Simulation summary

Task: estimate the DFT-HSE06 result for K3Ag2AuCl6 (C2/m) (remark: doubtful: it includes the strain energy of another functional's geometry).
Answer: excess enthalpy over a mechanical mixture of C2/m KAuCl2 and C2/m KAgCl2 -1.768 meV atom⁻¹